DFT results

MnCoAlB2 (space group Amm2) | r2SCAN | mean Bader charge (Mn): 0.18 e | mean Bader charge (Co): -0.28 e | mean Bader charge (Al): 1.78 e | mean Bader charge (B): -0.84 e
MoCoNi (space group Imm2) | r2SCAN | mean Bader charge (Mo): 0.55 e | mean Bader charge (Co): -0.21 e | mean Bader charge (Ni): -0.34 e
Cs3Cu3P2 (space group R-3m) | r2SCAN+rVV10 | mean Bader charge (Cs): 0.71 e | mean Bader charge (Cu): 0.01 e | mean Bader charge (P): -1.07 e
RaThSb2 (space group R-3m) | r2SCAN+rVV10 | mean Bader charge (Ra): 1.33 e | mean Bader charge (Th): 1.87 e | mean Bader charge (Sb): -1.60 e
Fe4Pd7Pt (space group P-1) | r2SCAN | mean Bader charge (Fe): 0.69 e | mean Bader charge (Pd): -0.33 e | mean Bader charge (Pt): -0.44 e
Zr5ZnSi3 (space group P63/mcm) | r2SCAN | mean Bader charge (Zr): 1.22 e | mean Bader charge (Zn): -0.83 e | mean Bader charge (Si): -1.75 e
Sc2SnO (space group Pnma) | r2SCAN | mean Bader charge (Sc): 1.61 e | mean Bader charge (Sn): -1.81 e | mean Bader charge (O): -1.41 e
La3PoI7 (space group P3m1) | r2SCAN+rVV10 | mean Bader charge (La): 1.82 e | mean Bader charge (Po): -0.98 e | mean Bader charge (I): -0.64 e
C16H24Br4N2Zn (space group P1) | r2SCAN+rVV10 | mean Bader charge (N): -1.36 e | mean Bader charge (H): 0.11 e | mean Bader charge (Zn): 1.02 e | mean Bader charge (C): 0.11 e | mean Bader charge (Br): -0.65 e
Pd3Pt2Au (space group P4/mmm) | r2SCAN | mean Bader charge (Pd): 0.12 e | mean Bader charge (Pt): -0.13 e | mean Bader charge (Au): -0.09 e
Rb3KAu6S5 (space group P31m) | r2SCAN+rVV10 | mean Bader charge (Rb): 0.82 e | mean Bader charge (K): 0.85 e | mean Bader charge (Au): -0.03 e | mean Bader charge (S): -0.63 e
Cr3B2 (space group P4/mbm) | r2SCAN | mean Bader charge (Cr): 0.67 e | mean Bader charge (B): -1.00 e
Ba3Bi2WO9 (space group P-3c1) | r2SCAN | mean Bader charge (Ba): 1.60 e | mean Bader charge (Bi): 1.91 e | mean Bader charge (W): 3.12 e | mean Bader charge (O): -1.30 e
Ti2Ni2In (space group P4/mbm) | r2SCAN | mean Bader charge (Ti): 1.37 e | mean Bader charge (Ni): -1.21 e | mean Bader charge (In): -0.31 e
Y6IrBi2 (space group P-62m) | r2SCAN+rVV10 | mean Bader charge (Y): 1.32 e | mean Bader charge (Ir): -3.65 e | mean Bader charge (Bi): -2.13 e
FeTi4(PO4)6 (space group P-1) | r2SCAN+U | mean Bader charge (Fe): 1.58 e | mean Bader charge (Ti): 2.51 e | mean Bader charge (P): 3.91 e | mean Bader charge (O): -1.46 e